Simulation summary

[DFT (r2SCAN)] Ba2WO5 (Pnma), +1.2% uniaxial strain along [100]: strain energy Es = 0.709 meV per atom, tension-positive uniaxial stress = 1.200 GPa
[PET-OMAD-S (machine-learned potential)] CuGePS (R3m), +3.38% [1-100]/[11-20] shear strain: strain energy Es = 2.292 meV per atom, shear stress τ = 1.217 GPa
[DFT (LDA)] BiSeBr (P63mc), +2.25% biaxial strain in the (0001) plane, other dimensions held: strain energy Es = 6.920 meV per atom, mean biaxial stress (tension positive) = 1.666 GPa
[DFT (LDA)] KNaTiF6 (potassium sodium titanium fluoride) (P312), +3% isotropic strain within the (10-10) plane: strain energy Es = 2.949 meV per atom, mean biaxial stress (tension positive) = 1.041 GPa